rev-vdW-DF2 predicts that the reaction H2O* → OH* + H* on Mo(321) precovered with 2.7 CH2CHCH2 per nm² (1.11 nm² cell) (remark: not checked against measurements; the layer rearranges into a higher form than its reference, and a lower one may exist) has a ΔE of reaction with adsorbates at infinite separation of -1.78 eV.

RPBE//rev-vdW-DF2 predicts that the reaction TiBr4* → TiBr3* + Br* on Al-terminated γ-TiAl(110) precovered with 17.5 Al per nm² (1.37 nm² cell) has an activation energy (Ea) relative to the adsorbed reactant state of 0.14 eV, a transition-state energy relative to the gas-phase reactant of -0.24 eV and a transition-state energy relative to that on the clean surface, both referenced to the gas phase of 0.65 eV.

r2SCAN+rVV10//rev-vdW-DF2 predicts that the reaction cyclo[CCCHCHCHCH]* → CCHCHCHCHC* on Si/Ti-terminated C54-TiSi2(131) (axes a < b < c) (remark: not checked against measurements) has a ΔE of reaction with adsorbates at infinite separation of 0.57 eV.

LAK on r2SCAN geometries gives oxygen-doped 4H-SiC (P6_3mc) containing 3.0×10²¹ cm⁻³ of substitutional O_Si (6.25% of that sublattice) (periodic array of neutral dopants, site beside 4 C (quasi-cubic), at the undoped r2SCAN lattice, site symmetry m, no spin-orbit coupling) (remark: not checked against measurements; the structure may be peculiar to so small a cell; another form is close in energy, and other methods may prefer it; the valence band edge is ill-defined) a computed mean energy of the O p level in the gap above the valence band edge of 0.22 eV, a computed low-energy edge of the O p gap level, E − EV of -0.03 eV, a computed top of the O p level in the gap, above the valence band edge of 0.54 eV, an electron occupancy of the O p-derived defect level in the gap of 100 % and an O localization of the in-gap O-p level of 36 %.

r2SCAN+rVV10 on rev-vdW-DF2 geometries predicts that an ordered monolayer of the sulfonic acid C6H6O3S (R-SO3H → RSO3* + ½ H2, R = phenyl) on bare (110)-oriented tantalum surface (5.21 molecules per nm², 2 per cell) (remark: not checked against measurements; a packing with broken molecules is lower, so the layer may not last) has a reaction energy per molecule relative to the uncoated surface and gas-phase molecules (negative = favorable) of -2.66 eV.

rev-vdW-DF2 predicts that the band of the Ru-C stretch of C bonded to O, Ru and two W (the lower in wavenumber of 2 such; one mode per cell) at the reacting site after the step Ru(dmbd)(CO)3 → Ru(dmbd)(CO)2* + CO* (dmbd = 2,3-dimethylbutadiene) on W(110) with no preadsorbed species (1.1 nm² cell) (remark: the product may have lower forms) has a ⟨d⟩ of the stretching bonds of 1.955 Å.

PBEsol on HSE06 geometries gives Ge on Al's site next to Si on Al's site in wurtzite AlN [P63mc] (charge +1, spin 1/2, about Cs symmetry, nucleus: Al with 4 N at 1.88 to 1.90 Å, 3.16 Å from the atom with the most spin, mean of 2 alike) (remark: this charge is never the stable one; the isotropic part lacks core polarization) a ²⁷Al isotropic hyperfine coupling constant of 15.2 MHz and a ²⁷Al anisotropic hyperfine constant b (A∥ = a + 2b) of 0.73 MHz.

r2SCAN on r2SCAN+rVV10 geometries gives one CO2 molecule in non-crystalline SiCN hydrogenated to 39 at.% H (cell formula Si36N22C28H54) (at one cell's bottleneck, in a ring of 14 Si, 8 C and 6 N atoms, centred 1.98 Å from the nearest atom of the undisturbed glass, closest contact O to H 2.27 Å) (remark: not checked against measurements; the glass is a bond-switching model; for the intact gas, which may also react with the glass) a permeation energy barrier ΔE_perm (top of the easiest pathway through the glass, with the free gas as zero) of 0.47 eV and an overall diffusion barrier along the optimal minimum-energy path (MEP) through the glass, referenced to the lowest-energy site of 0.66 eV.

rev-vdW-DF2//r2SCAN+rVV10 gives the reaction Zn(N2H4)2* + 2 F* → Zn vacancy + ZnF2(N2H4)2(g) at a top Zn atom (originally bonded to 5 F) on ZnF2 (110) (1.65 nm² cell) (remark: not checked against measurements; a state may be metastable) an energy required for desorption of the etch product of 4.00 eV.

RPBE//r2SCAN+rVV10 predicts that the etch step (*O)2TiF2 + HCl(g) → (*O)TiClF2 + *OH (HCl breaking the Ti-O back bond; once the site has reacted with 1 HF; Ti in place of the reacting Si atom; the site also has a dative bond to *OH) on α-cristobalite SiO2(101) with 4.9 single silanols per nm² (1.63 nm² cell) (remark: r2SCAN+rVV10 missed its lab check on barriers) has a reverse activation barrier of 0.46 eV.

GGA-PBEsol gives the band of the O-H stretch of OH bonded to Hf and Mo (one mode per cell) at the reacting site after the step O-H* + MoO2Cl2 → O-MoO2Cl* + HCl on amorphous HfO2 surface carrying 6.7 × 10¹⁴ OH/cm² (1.2 nm² cell) (remark: not checked against measurements; one small patch, and a learned potential made the glass; the product may have lower forms; rough, from few k-points) a sum of the two in-plane components of the infrared intensity per cell of 170 km/mol.

HSE06 (partly with r2SCAN force constants) + T-matrix gives Ta on In's site in ZnInGaO4 [R3m] (ordered model, charge +2) (remark: not checked against measurements; the defect's scattering is probably a little low; a charged defect's resonance can depend on the cell's size; the real, disordered material conducts heat much less well) a lowest resonance frequency of phonon scattering from scattering phase shifts, sharp and broad resonances alike of 1.9 THz.